Calculated properties

Crystal  Symmetry  Case  Theory  Result
calcite-type indium(III) borate  -  -  HSE06  computed Eg (direct) 5.28 eV
ScGaO3  C2/m  temperature: 300  Boltzmann equation in PET-MAD, on a structure that the potential relaxed and DFT didn't  orientationally averaged κph at T = 300 K from the BTE with MLIP force constants 19.49 W/(m·K); lattice thermal conductivity (LTC) along the highest-LTC direction, MLFF-based BTE, 300 K 28.71 W/(m·K); Boltzmann-transport lattice thermal conductivity κl along the poorest-conducting direction at 300 K from a machine-learned force field 13.33 W/(m·K); κL anisotropy (max/min) at 300 K from the phonon BTE with an ML potential 2.15; direction-averaged LTC in the isotopically pure limit at 300 K (MLP-based phonon BTE) 19.66 W/(m·K); mean ratio of phonon linewidth to phonon frequency at 300 K from the Boltzmann equation with MLIP force constants 1.08 %